Computed values

* CdPb₅O₆, 2D sheet, uniaxial strain ε_yy = -0.5%, y in-plane and ⊥ shortest lattice vector: HSE06@PBE ionization potential (IP) 5.37 eV
* PbS, 2D sheet: PBE ionization potential (IP) 4.54 eV
* InAlO₃, 2D sheet, lattice fixed to that of GaAlO₃: PBEsol (remark: doubtful) ionization potential (IP) 8.50 eV
* InGaS₂, 2D sheet, uniaxially strained by +0.5% along a shortest lattice vector: PBE ionization potential (IP) 6.30 eV
* MoSe₂, 2D sheet: revPBE ionization potential (IP) 5.24 eV
* WS₂, 2D sheet: PBE ionization potential (IP) 5.69 eV
* As₂Se₃, 2D sheet: PBEsol ionization potential (IP) 5.13 eV
* MoSSe, sheet, -1% biaxial strain in its plane: PBE0@PBE (remark: doubtful) ionization potential (IP) 5.72 eV